DFT results

Calculations on rhombohedral NiSrZn2 (space group R-3m) with DFT (r2SCAN) yield an enthalpy of formation of -0.23 eV atom⁻¹.
Calculations on TlCu2AsCl6 (space group R-3) with r2SCAN+rVV10 yield a VB1–VB2 splitting of 0.00 eV.